Simulation summary

DFT (r2SCAN) gives MgAlF6 (Fm-3m) a solar absorptivity of the opaque material of 72 % and a visible light transmittance of a 10 nm film of 96 %.